Calculated properties

orthorhombic InGa4As2Sb3 in Imm2, biaxially strained by +2% in the (001) plane
functional: HISS
calculated Eg^dir: 0.755 eV
E_strained − E_unstrained: 6.857 meV/atom
mean in-plane stress (negative in compression): 1.993 GPa

rhombohedral BSe (boron monoselenide) in R-3m
functional: LDA+SOC
calculated band-gap energy: 1.61 eV

monoclinic magnesium tin zinc telluride (MgSnZn2Te4) in C2/m
functional: PET-MAD-S 1.6 (machine-learned potential)
volume: 26.2 Å³ per atom

monoclinic HgZn2CdSSe3 in Cm, biaxially strained by -0.75% in the (001) plane
functional: r2SCANh
calculated band-gap energy: 1.31 eV

cubic perovskite barium zirconate, +2% [001] uniaxial strain
functional: DFT-r2SCAN
static εr: 79.5
measured: unstrained BaZrO3 (Pm-3m): static permittivity 40 (ceramic, at 7 GHz)

rhombohedral Rb2K2BeAsP in R3m, -2% [11-20] uniaxial strain
functional: DFT-PBEsol
lowest zone-centre optic mode frequency (negative when imaginary): 39.20 cm^-1

orthorhombic Mo2Ru3Ag3 intermetallic in Amm2
functional: DFT-PBEsol
Debye temperature ΘD from the average sound velocity: 373.2 K

trigonal GeHf2Te3 in P-3m1
functional: DFT-PBEsol
volume: 24.3 Å³ per atom